First-principles data

NaBaVF6 [P312]; r2SCAN+SOC; largest spin moment on one atom: 1.858 μB; largest orbital moment on one atom, in size: 0.026 μB
Fe3SnTe2 [P6_3/mmc, no. 194]; HSE03; largest spin moment on one atom: 3.208 μB
Li3CrO8 [I-42m, no. 121]; GGA-PBEsol; largest spin moment on one atom: 1.042 μB; magnetocrystalline anisotropy (positive for an easy axis): 0.001 meV/atom; magnetocrystalline anisotropy per volume (positive for an easy axis): 0.013 MJ/m³; orbital moment of the most magnetic element: -0.024 μB
RuGaCl6 [R-3]; r2SCAN-L; largest spin moment on one atom: 0.769 μB
BaCaMnO4 [I4mm, no. 107]; mBJ; largest spin moment on one atom: 2.496 μB
AuFeFBr3 [P1, no. 1]; HSE06+D3; largest spin moment on one atom: 4.013 μB
FeGe2F6 [P-1, no. 2], -3% biaxial strain in the (001) plane; r²SCAN; largest spin moment on one atom: 3.710 μB
Ti3VO8 [Immm]; HSE; largest spin moment on one atom: 0.863 μB
MgNbFeAl [F-43m, no. 216], on the lattice of MgNbRuAl; DFT-LDA; largest spin moment on one atom: 0.000 μB
Li2FeAlO4 [Pmn21]; HSE; largest spin moment on one atom: 4.129 μB
plutonium(III) oxysulfide (Pu2O2S) [P-3m1, no. 164]; PBEsol+U+SOC; largest spin moment on one atom: 4.646 μB; largest orbital moment on one atom, in size: 3.609 μB
Rb3MnO4 [I-42m, no. 121], on the lattice of K3MnO4; PBEsol+U; largest spin moment on one atom: 1.860 μB